DFT results

We ran r2SCAN on Hf3Cu4Si4 in Immm and found that its mean interband ε2 from 800 to 2500 nm is 23. When HfCo2Ga3 in P6/mmm is calculated with r2SCAN, the mean interband ε2 from 800 to 2500 nm is 33. When La2GeSb in Cmcm is calculated with r²SCAN+rVV10, the mean interband ε2 from 800 to 2500 nm is 14. When Ba3Pd2Sb3 in Cmcm is calculated with r²SCAN+rVV10, the mean interband ε2 from 800 to 2500 nm is 8.1.